We ran r²SCAN+rVV10 on Cd-substituted wurtzite ZnO (25% cation-site substitution) ((0001) film at +1% biaxial strain, one quasi-random Zn36Cd12O48 cell) (remark: this method missed its lab check) and found that its ε∞ (E ⊥ c) is 5.06 and its ion-clamped dielectric constant parallel to c is 5.00.